[r²SCAN] In4AlSb5 [R3m, No. 160]: volumetric mass density = 5.347 g cm⁻³, mean nearest-neighbor separation = 2.784 angstrom, unit-cell edge length a = 4.583 angstrom, cell length c = 56.09 angstrom, mean Sb-site bond distance (CN = 4) = 2.806 angstrom
[HSE06] AcZn2VN4 [I-42m, No. 121], -1% uniaxial strain along [001]: computed direct band gap = 2.684 eV
[HSE06] Cr2N [P63/mmc, No. 194] (remark: without LO-TO splitting): highest Γ-point phonon frequency = 648 cm⁻¹
[r²SCAN] LiGaS2 [I-42d, No. 122] (remark: doubtful: two programs disagree under PBEsol): mean nearest-neighbor separation = 2.319 angstrom, unit-cell edge length a = 5.576 angstrom, cell length c = 10.28 angstrom, mean Ga-site bond distance (CN = 4) = 2.283 angstrom
[SCAN] CrSnGe [I4mm, No. 107]: energy relative to the composition-weighted average of CrSn2 and CrGe2 in their I4/mmm forms = 16.87 meV/atom
[LDA] HfWCu4 [F-43m, No. 216], on the lattice of HfWZn4: average DOS within approximately ±0.2 eV of the Fermi level = 1.425 states/eV per atom, maximum local spin moment = 0.001 Bohr magnetons
[DD-RSH-CAM] CaBiS2Br [C2/m]: computed direct band gap = 3.321 eV
[SevenNet-l3i5 (machine-learned potential)] HgCd3S3Te [R3m, No. 160] (remark: without LO-TO splitting): highest Γ-point phonon frequency = 265 cm⁻¹
[SevenNet-0 (machine-learned potential)] Ta2V4C3 [P3m1]: frequency of the lowest Γ-point optical mode (negative values denote imaginary frequencies) = 47.45 cm⁻¹
[r²SCAN] Ca3CdO4 [Pmmm, No. 47]: electron effective mass m* = 0.37 mₑ
[PBEsol] ScGe2NbO6 [Amm2, No. 38]: static refractive index n(0) averaged over directions = 2.331
[HSE06+D3(BJ)] GeTe2 [P21/c, No. 14], at 1.5 GPa: atomic volume = 28.4 Å^3/atom